| formula | space group | case | theory | total energy in the local density approximation minus that of the lower structure in the attempt's report [meV atom⁻¹] |
|---|---|---|---|---|
| AlP | P42/mnm | compare: structure | LDA against the same structure relaxed again | 74 |